Al₃Pt₂ in #164, Pd-for-Pt substitution, sublattice concentration 1/12 by PET-OMat-S (machine-learned potential) => substitution energy 0.54 eV
CCdSiTe(112̄0) slab in #160, 7.8 Å slab by WC => ionization potential 5.10 eV